| Formula | Case | Method | Remark | Quadrupole coupling C_Q of ¹⁷O [MHz] |
|---|---|---|---|---|
| InGaZnO4 (amorphous) | O atom (bonded to 1 In and 2 Ga; 2.63 Å from the defect) at an O vacancy (charge +2; the missing O was bonded to 2 Ga and 1 Zn; nearest metals Zn at 1.6 Å, Ga at 2.3 Å, Ga at 2.3 Å, Ga at 2.6 Å and Ga at 3.2 Å) | HSE06 on r2SCAN geometries | such values missed their lab check; a learned potential made the glass | 4.97 |